DFT results

DFT (r2SCAN) predicts that substitutional zirconium on the hafnium site (6-fold site) in Hf5IrGa2 [Fmmm, orthorhombic] (sublattice concentration 1/20) has a density of states N(E) averaged over approximately EF ± 0.4 eV of 0.946 states/eV per atom. HISS gives Sc4GaAlN2 [P-6m2, hexagonal] a calculated bandgap energy of 0.0 eV.